Computed values

Within r2SCAN+rVV10, an inhibitor layer of (dimethylamino)trimethylsilane (bound by SiMe3(NMe2) → SiC5H14N* + ½ H2) on bare c-TaN(100) (distorted) (0.6 molecules per nm² in a 1.54 nm² surface cell) (remark: its electronic state is in doubt) is found to have an average length of the C–Ta bonds anchoring the molecules to the surface of 2.23 angstrom, an average length of the N–Ta bonds anchoring the molecules to the surface of 2.38 angstrom, a mean Bader charge of the largest adsorbed fragment of a molecule of -0.55 e and an inhibitor-induced change in the dipole moment of the cell, relative to the uninhibited surface, positive if its positive end points away from the surface of 0.36 e Å.